DFT results

orthorhombic Cs2SeF2BrCl3 (space group Fmm2, #42)
functional: r2SCAN+D3(BJ)-ATM
remark: doubtful: the cell and its end members may not have kept one structure
excess enthalpy over a mechanical mixture of I4/mmm Cs2SeF2Cl4 and I4/mmm Cs2SeF2Br4: 2.165 meV/atom